crystal & space group & case & functional & remark & shortest I-Pt interatomic distance [Å] & off-centre distance of iodine from the closest ideal platinum site (vacated) [Å] & site-to-site distance d for the I jump [Å] \\
\hline
platinum & Fm-3m & interstitial I diffusion, via kick-out of Pt by I, at the highest saddle point of the 3D diffusion path, I coordinated by 6 Pt, host Pt displaced from its lattice sites & r²SCAN & run without spin, though r2SCAN would give the crystal moments & 2.35 & 1.39 & 2.04 \\